DFT results

[CCSD(T)//ωB97X-D3(BJ)] dissociative attachment process e + RuCl₃Br → Cl + RuCl₂Br⁻ in the gas phase (remark: not checked against measurements; a large triples correction; a ground state's spin is unsure): thermodynamic threshold (T = 0 K) = -1.40 eV
[PBE0-D3(BJ)//ωB97X-D3(BJ)] gas-phase dissociative electron attachment e⁻ + ZrCpCl3 → ZrCl3⁻ + Cp (remark: not checked against measurements; a ground state's spin is unsure): thermodynamic threshold (T = 0 K) = 2.89 eV
[ωB97M-V//ωB97X-D3(BJ)] dissociative attachment process e + MnI(CO)₃ → I + Mn(CO)₃⁻ in the gas phase (remark: not checked against measurements; the double hybrid and the other functionals disagree; a ground state's spin is unsure; spin-contaminated): thermodynamic threshold (T = 0 K) = 1.75 eV
[PBE0-D3(BJ)//ωB97X-D3(BJ)] the gas-phase dissociative ionization e⁻ + SbH3 → SbH2⁺ + H + 2 e⁻ (remark: not checked against measurements): thermodynamic threshold (T = 0 K) = 11.45 eV
[B2GP-PLYP-D3(BJ)//ωB97X-D3(BJ)] electron-induced dipolar dissociation of gaseous IrO₄ into O⁻ and IrO₃⁺ (remark: not checked against measurements): thermodynamic threshold (T = 0 K) = 11.67 eV
[B2GP-PLYP-D3(BJ)//ωB97X-D3(BJ)] gas-phase dissociative attachment (e + CF₃CH₂OCF₂CHF₂ → CF₃CH₂ + CHF₂CF₂O⁻), parent molecule: 1,1,2,2-tetrafluoroethyl 2,2,2-trifluoroethyl ether (remark: not checked against measurements): thermodynamic threshold (T = 0 K) = -0.45 eV
[PBE0-D3(BJ)//ωB97X-D3(BJ)] SiCl₃⁻ + SiCl₃ channel of DEA to gaseous Si₂Cl₆ (remark: not checked against measurements): thermodynamic threshold (T = 0 K) = 0.39 eV
[ωB97M-V//ωB97X-D3(BJ)] the gas-phase dissociative electron attachment e⁻ + Si(CF3)Cl2 → Si(CF3)Cl + Cl⁻ (remark: not checked against measurements): thermodynamic threshold (T = 0 K) = -0.47 eV
[r²SCAN-D4//ωB97X-D3(BJ)] the gas-phase dissociative electron attachment e⁻ + RuOF2 → RuOF + F⁻ (remark: not checked against measurements; a ground state's spin is unsure): thermodynamic threshold (T = 0 K) = 1.26 eV
[ωB97M-V//ωB97X-D3(BJ)] gas-phase electron-impact dissociative ionization GaCl₂(OH₂) + e⁻ → H₂O⁺ + GaCl₂ + 2e⁻ (remark: not checked against measurements): thermodynamic threshold (T = 0 K) = 13.07 eV
[PBE0-D3(BJ)//ωB97X-D3(BJ)] e + TiFCl₃ → Cl + TiFCl₂+ + 2e (dissociative ionization, gas phase) (remark: not checked against measurements): thermodynamic threshold (T = 0 K) = 12.95 eV
[ωB97M-V//ωB97X-D3(BJ)] gas-phase DEA reaction e⁻ + BaO → Ba + O⁻ (remark: not checked against measurements): thermodynamic threshold (T = 0 K) = 4.07 eV
[r²SCAN-D4//ωB97X-D3(BJ)] the gas-phase dissociative ionization e⁻ + NBr2 → NBr⁺ + Br + 2 e⁻ (remark: not checked against measurements): thermodynamic threshold (T = 0 K) = 12.26 eV
[PBE0-D3(BJ)//ωB97X-D3(BJ)] dissociative attachment process e + SrI₂ → I + SrI⁻ in the gas phase (remark: not checked against measurements): thermodynamic threshold (T = 0 K) = 2.40 eV
[PBE0-D3(BJ)//ωB97X-D3(BJ)] gas-phase ion-pair formation e⁻ + Me2S → SMe⁻ + CH3⁺ + e⁻, parent molecule: dimethyl sulfide (remark: not checked against measurements): thermodynamic threshold (T = 0 K) = 11.34 eV
[PBE0-D3(BJ)//ωB97X-D3(BJ)] the gas-phase ion-pair formation e⁻ + InCpMe → InCp⁺ + CH3⁻ + e⁻ (remark: not checked against measurements): thermodynamic threshold (T = 0 K) = 8.04 eV